First-principles data

At the r2SCAN meta-GGA level, Mg5Hf3 (P4/mmm) shows a lattice constant a of 3.131 Å, a lattice constant c of 18.06 Å, a density of 6.163 g/cm³, a mean distance to the nearest neighbour of 3.126 Å and a shortest distance between two atoms of 3.117 Å.

At the r²SCAN+D3(BJ) level, In3GaTe10 (Cm) shows a volume of 34.4 Å³/atom.

At the r2SCAN meta-GGA level, the NaYSSe (112̄0) surface (R3m) (4.0 Å film) shows an electron affinity of 2.44 eV.

At the GGA-PBEsol level, Nb2V2CN3 (P3m1) shows a theoretical band gap of 0.00 eV.